Computed values

aqueous [Zn(C2H7NO)(H2O)4]²⁺ (octahedral, singlet, ligand bound by 1 alcohol OH and 1 amine N, protonated at coordinated alcohol O; ligand, in any protonation state: ethanolamine) was studied in ωB97M-V/SMD//B3LYP-D4 with no outer waters, where its Zn–N(amino) WBI equals 0.17, its Wiberg bond order from Zn to the ligand's alcohol OH equals 0.09, its smallest Zn–O(water) Wiberg bond index (WBI) equals 0.10 and its greatest Zn–O$_{w}$ Wiberg index among the water ligands equals 0.12. Within ωB97M-V/SMD//B3LYP-D4 with no outer waters, [Zn(NH$_{2}$OH)(H$_{2}$O)$_{5}$]²⁺(aq) (octahedral, singlet, ligand bound by 1 amine N, protonated at O on N; ligand, in any protonation state: hydroxylamine) (remark: a structure keeps a stray imaginary mode) is found to have a Zn–N(amino) WBI of 0.15, a smallest Zn–O(water) Wiberg bond index (WBI) of 0.10 and a greatest Zn–O$_{w}$ Wiberg index among the water ligands of 0.11.